Simulation summary

formula & space group & system & method & remark & result \\
\hline
Bi$_2$Tl$_2$CaSe$_2$ & R$\bar{3}$m & - & r²SCAN+rVV10 & - & V/N 32.0 Å³/atom \\
Si$_8$BAs & P1 & compare: mixture & RPBE & - & RPBE equilibrium volume 19.17 Å³/atom; energy of formation E$_f$ at the RPBE level 0.012 eV/atom \\
CaSrIBr$_3$ & Pc & - & r²SCAN+rVV10 & - & V/N 33.1 Å³/atom \\
MgSiF6 & Imma & - & r²SCAN+rVV10 & - & V/N 15.0 Å³/atom \\
Li2HfCl6 & C2/m & - & DFT (r2SCAN) & - & ion-clamped dielectric constant 3.06 \\
PtZrSi & F$\bar{4}$3m & temperature: 300 & Boltzmann equation in r²SCAN & - & isotropic average of the lattice thermal conductivity at 300 K at the r2SCAN level 15.2 W/(m K) \\
SnGa$_2$SiS$_6$ & P1 & - & r²SCAN+rVV10 & without LO-TO splitting & maximum zone-center phonon frequency (no LO-TO splitting) 576 cm-1 \\
Si$_2$P$_4$O$_3$F$_2$ & P2$_1$ & - & r²SCAN+rVV10 & - & formation energy with respect to competing phases 37 meV atom⁻¹ \\
MoWS$_4$ & P$\bar{6}$m2 & - & HSE06+D3 & - & magnetization M 0.00 Bohr magnetons per atom \\
VRbNF$_3$ & P4mm & - & DFT (r2SCAN) & - & V/N 16.4 Å³/atom \\
SrAu3Be & P4mm & - & linear response in PBEsol & - & electron-phonon mass enhancement parameter λ 0.55 \\
NiPdZn2 & P4/mmm & - & DFT (r2SCAN) & - & theoretical density 9.57 g/cm3; formation energy with respect to competing phases 37 meV atom⁻¹; cohesive energy of the solid 3.31 eV/atom; total DOS at the Fermi energy 0.27 per eV per atom \\
Nb2MoO3 & P4/mmm & - & DFT (r2SCAN) & - & current spin polarization P (majority minus minority) 0.0 %; ω$_p$,min over all directions 4.44 eV; maximum directional plasma frequency ω$_p$,max 4.70 eV; ρ × λ 14.0 10⁻¹⁶ Ω m²; product of bulk resistivity and mean free path along the most favourable axis 13.8 10⁻¹⁶ Ω m²; worst-axis ρλ product 14.1 10⁻¹⁶ Ω m² \\
ZnBeSi2O6 & C222 & - & PBEsol, at 300 K with vibrations & - & PBEsol volume at 300 K including vibrational effects 12.46 Å³/atom \\
SnGaCaN$_3$ & R3m & - & DFT (r2SCAN) & - & m*$_{DOS}$,e 0.20 m0; minimum directional electron effective mass 0.19 m0; effective electron mass m$_n$* in the direction of largest mass 0.23 m0; CB to CB+1 separation ΔE at the CBM k-point 1.82 eV; DOS effective mass m$_d$* for holes 6.07 m0; smallest principal effective mass of holes 0.74 m0 \\
Al$_3$RbTe$_5$ & Cm & - & DFT (r2SCAN) & - & ion-clamped dielectric constant 5.99 \\
InBaGeH & P3m1 & - & r²SCAN+rVV10 with independent particles and HSE06's gap, where absorption reaches 1 per μm & - & absorption onset (α = 1 μm⁻¹) 0.89 eV \\
Nb$_2$BaO$_4$ & Pbcm & - & DFT (r2SCAN) & - & magnetization M 0.00 Bohr magnetons per atom \\
Cu$_2$Ca$_3$O$_4$Cl$_2$ & I4/mmm & - & r²SCAN, from the optical spectrum & - & intraband plasma frequency 3.16 eV \\
PbTl$_2$Se$_2$ & R$\bar{3}$m & - & DFT (r2SCAN) & - & r2SCAN electronic dielectric constant 15.44 \\
NaBaP & P63/mmc & - & r²SCAN+rVV10 & - & theoretical density 3.77 g/cm3; cohesive energy of the solid 3.24 eV/atom \\
VMgLiO$_4$ & Cmcm & - & DFT (r2SCAN) & - & ion-clamped dielectric constant 3.41; lowest zone-center optical phonon frequency 116 cm-1; maximum zone-center phonon frequency with LO-TO splitting 985 cm-1; lowest polar phonon frequency 193 cm-1; zero-frequency birefringence 0.74 \\
GeP$_4$Br$_4$ & F$\bar{4}$3m & - & DFT (r2SCAN) & - & V/N 39.2 Å³/atom \\
Y$_2$Br$_3$Cl$_3$ & R3 & - & r²SCAN+rVV10 & - & maximum zone-center phonon frequency without the nonanalytic correction 264 cm-1; Raman shift of the strongest line from 120 to 400 cm⁻¹ 192 cm-1; Raman efficiency of the most intense line between 120 and 400 cm⁻¹ 131.2 10⁻⁹ per cm and steradian; total Raman scattering efficiency in the 120–400 cm⁻¹ range (excluding LO modes) 186.9 10⁻⁹ per cm and steradian; peak area of the strongest Raman mode in the 120–400 cm⁻¹ region normalized to the area of the entire spectrum 36 % \\
CsTl(IO3)2 & No. 160 & - & hybrid DFT (HSE06) & - & theoretical band gap 4.08 eV \\
Ti$_2$BeN$_3$ & P6$_3$mc & - & r²SCAN+rVV10, from the optical spectrum & - & intraband plasma frequency 3.85 eV \\
TcTiB$_4$ & Immm & - & DFT (r2SCAN) & - & formation enthalpy -0.63 eV/atom \\
In2TeSe2 & I41md & - & perturbation theory for the dielectric response (r²SCAN) & - & electronic dielectric constant used for the polaron calculation 5.95 \\
Fe2N & P-1 & - & DFT (r2SCAN) & - & current spin polarization -45 %; ω$_p$,min over all directions 2.00 eV; maximum directional plasma frequency ω$_p$,max 2.20 eV; ρ × λ 22.3 10⁻¹⁶ Ω m²; product of bulk resistivity and mean free path along the most favourable axis 20.9 10⁻¹⁶ Ω m²; worst-axis ρλ product 24.2 10⁻¹⁶ Ω m² \\
Pb$_2$Ni$_3$S$_2$ & R$\bar{3}$m & - & DFT (r2SCAN) & - & resistivity ρ at 300 K 89.6 uOhm cm \\
AgK$_3$O & Pm$\bar{3}$m & - & hybrid DFT (HSE06) & - & theoretical band gap 1.42 eV \\
NaNO$_3$ & Ama2 & - & hybrid DFT (HSE06) & - & theoretical smallest direct gap 5.29 eV \\